{"compound": "monoclinic HfO2", "space_group": "P21/c", "system": "C on O's site next to S on O's site, charge -1, spin 1/2, on the O site with 4 Hf at a mean 2.20 Å and the O site with 3 Hf at a mean 2.08 Å, about C1 symmetry, nucleus: O with 4 Hf at 2.12 to 2.31 Å, 2.76 Å from the atom with the most spin", "method": "r²SCAN on HSE06 geometries", "remark": "this charge is never the stable one", "quadrupole coupling eQVzz/h of ¹⁷O [MHz]": -0.90, "net spin on the atom (in its Voronoi cell) [electrons]": 0.011}
{"compound": "m-ZrO₂", "system": "defect pair of an O monovacancy and a substitutional Ti impurity at the Zr site, charge 0, spin 1, on the O site with 3 Zr at a mean 2.09 Å, about C1 symmetry, nucleus: O with 4 Zr at 2.10 to 2.28 Å, 4.92 Å from the atom with the most spin", "method": "PBEsol on HSE06 geometries", "remark": "the sign means little, as η is near 1", "quadrupole coupling eQVzz/h of ¹⁷O [MHz]": 0.64}